Calculated properties

Formula	System	Functional	Remark	Result
alpha-cristobalite SiO2 (101) surface, single silanol coverage 4.9 /nm²	reaction O-SbCl2* + H2O + H2O → O-SbCl(OH)* + HCl + H2O (co-reactant's ligand exchange; following O-H* + SbCl3 → O-SbCl2* + HCl; the grafted Sb is bonded to one O of the surface), periodic surface cell, 1.63 nm²	ωB97M-V//r2SCAN+rVV10 with a CCSD(T) cluster correction	r2SCAN+rVV10 missed its lab check on barriers; the saddle may be that of another motion	energy barrier measured from the adsorbed state 0.84 eV; saddle-point energy relative to the separated reactants -0.30 eV; reverse reaction barrier measured from an intermediate 0.48 eV; maximum uphill energy along the full pathway through desorption, from any state to any later one 1.68 eV
β-Si3N4(0001) with 6.0 × 10¹⁴ NH2/cm² and 6.0 × 10¹⁴ NH/cm²	etch step (*N)ZrF3 + HF(g) → *NH + ZrF4(g) (HF breaking the last Zr-N back bond; once the site has reacted with 2 HF; Zr in place of the reacting Si atom; the site also has a dative bond to *NH2), supercell cross-section 1.50 nm²	HSE06-D3(BJ)//r2SCAN+rVV10 with a ωB97M-V cluster correction	r2SCAN+rVV10 missed its lab check on barriers	activation energy Ea with respect to the adsorbed reactant state 1.22 eV
Ge(110), with one H on each top Ge atom	etch step Br2(g) → Br (on a further Ge and a further Ge) + Br (on a further H), with the surface's Ge-Ge and Ge-H parted, which frees HBr (the first reaction of Br2 near the Ge-Ge back bond of (*Ge)(*GeH)2GeH), 1.36 nm² cell	HSE06-D3(BJ)//r2SCAN+rVV10 with a ωB97M-V cluster correction	r2SCAN+rVV10 missed its lab check on barriers; another bond may react more easily	activation energy Ea with respect to the adsorbed reactant state 1.09 eV; relative TS energy (separated reactants = 0) 0.96 eV; activation energy of the reverse reaction 1.39 eV